Simulation summary

Calculations on the band of the up-and-down vibration of H bonded to three W (mixed with the in-plane vibration of H bonded to three W; one mode per cell) at the reacting site after the step EtSH → SEt* + H* (EtSH dissociates at a bond to H) on clean W(110) (1.1 nm² supercell) with r²SCAN+rVV10 (remark: the product may have lower forms) yield a fraction of the band's vibrational character from the assigned motion of 63 %.
Calculations on gaseous SnMe2Cl2 (name: dichlorodimethyltin) with G0W0@ωB97X-D3(BJ)//ωB97X-D3(BJ) (remark: not checked against measurements) yield a binding energy of the occupied level numbered 2 from the HOMO, degenerate sets counted once of 11.4 eV, a binding energy of the occupied level numbered 3 from the HOMO, degenerate sets counted once of 11.6 eV, a binding energy of the occupied level numbered 4 from the HOMO, degenerate sets counted once of 12.4 eV, a binding energy of the occupied level numbered 5 from the HOMO, degenerate sets counted once of 12.8 eV, a binding energy of the occupied level numbered 6 from the HOMO, degenerate sets counted once of 15.0 eV and a binding energy of the occupied level numbered 7 from the HOMO, degenerate sets counted once of 16.3 eV.